According to RPBE on r2SCAN geometries, the recoil ejection of H from the surface of Si(100)-(2×1) with 0.5 ML NH2 and 0.5 ML H, one of each on every dimer, NH2 on the same side of every dimer in the row (kick along the outward normal to the H atom, which has 1 H-Si bond to the surface and lies 0.89 Å below the highest atom, 1.18 nm² cell at 0 K) (remark: the same calculation in r2SCAN missed its lab check on differences between elements' cohesive energies) has a frozen-atom removal energy (to take neutral H far away with every atom frozen) of 3.34 eV. According to PBEsol on r2SCAN geometries, the recoil ejection of SiF from the surface of non-crystalline Si3N4 with NH2 and NH, rearranged, then with added HF at an areal density of 0.9 nm⁻² (kick along the outward normal to the group SiF as a whole, which has 3 Si-N bonds to the surface and whose Si lies 2.60 Å below the highest atom, 1.16 nm² cell at 0 K) (remark: not checked against measurements; a learned potential made the glass) has a frozen-atom removal energy (to take neutral SiF far away with every atom frozen) of 13.04 eV.